| Formula | Theory | Remark | Activation barrier relative to the adsorbed reactant [eV] | Transition-state level on the energy profile, with the gas-phase reactant as zero [eV] |
|---|---|---|---|---|
| decomposition of surface-bound BH2OH to surface-bound BHOH and hydrogen adatom on Ru(0001) | rev-vdW-DF2 | this method missed its lab check | 0.05 | -2.07 |